Simulation summary

Calculations on wurtzite GaAs (space group P6_3mc) with r2SCAN+rVV10 yield a density of 5.34 g/cm³, an energy above competing phases of 12 meV/atom and a cohesive energy of 3.48 eV/atom. Experiment gives GaAs (F-43m) a density of 5.32 g/cm³ (semi-insulating) and a cohesive energy of 3.26 eV per atom (bulk 3D crystal).
Calculations on ReBa2TlO6 (space group R-3) with r2SCAN meta-GGA yield a density of 7.46 g/cm³, an energy above competing phases of 32 meV/atom and a cohesive energy of 5.32 eV/atom.
Calculations on AlGaIr2Ca (space group P4/nmm) with r2SCAN+rVV10 yield a density of 9.80 g/cm³, a cohesive energy of 5.63 eV/atom and a states at Fermi level of 0.231 per eV per atom.
Calculations on ordered In0.25Al0.75P (space group P6_3mc) with r2SCAN meta-GGA yield a density of 3.05 g/cm³, an energy above competing phases of 11 meV/atom and a cohesive energy of 3.98 eV/atom.
With r2SCAN meta-GGA, we obtain for Rh3Sr2 (space group Cmce) a density of 7.15 g/cm³, an energy above competing phases of 9 meV/atom, a cohesive energy of 4.23 eV/atom and a states at Fermi level of 0.62 per eV per atom.
With r2SCAN meta-GGA, we obtain for Ba3Pd7B2 (space group R-3m) a density of 8.69 g/cm³, an energy above competing phases of 47 meV/atom, a cohesive energy of 4.46 eV/atom and a states at Fermi level of 0.27 per eV per atom.
Calculations on ZnRh2Mn (space group Fm-3m) with r2SCAN meta-GGA yield a density of 10.01 g/cm³, a cohesive energy of 4.36 eV/atom and a states at Fermi level of 0.599 per eV per atom.
Calculations on GeAs (space group C2/m) with r2SCAN meta-GGA yield a density of 4.59 g/cm³ and a cohesive energy of 3.43 eV/atom. In experiments on GeAs (tetragonal high-pressure phase (distorted NaCl), quenched, I4mm), the density is 6.1 g/cm³ (X-ray density).
With r2SCAN meta-GGA, we obtain for Al2Zn (space group P-3m1) a density of 4.27 g/cm³, an energy above competing phases of 18 meV/atom, a cohesive energy of 2.87 eV/atom and a states at Fermi level of 0.40 per eV per atom.
With r2SCAN+rVV10, we obtain for Ca2SrGeI2 (space group C2/m) a density of 3.93 g/cm³, an energy above competing phases of 35 meV/atom and a cohesive energy of 3.53 eV/atom.
Calculations on Zr5ScCs2N8 (space group P-3m1) with r2SCAN+rVV10 yield a density of 6.30 g/cm³, an energy above competing phases of 9 meV/atom, a cohesive energy of 6.28 eV/atom and a states at Fermi level of 0.10 per eV per atom.
With r2SCAN meta-GGA, we obtain for TaZrC2 (space group P6_3/mmc) a density of 10.26 g/cm³, an energy above competing phases of 92 meV/atom, a cohesive energy of 8.02 eV/atom and a states at Fermi level of 0.56 per eV per atom.